Calculated properties

formula  functional  clearing chemical potential [eV]  average surface stress [N/m]  distance to the nearest boundary in the phase diagram [eV]  segregation energy (E_segr) [eV]
tin in silicon (001) strained by +1% and exposed to arsenic at Δμ = −0.47 eV  VASP (PBE)  -0.856  1.73  0.39  -0.514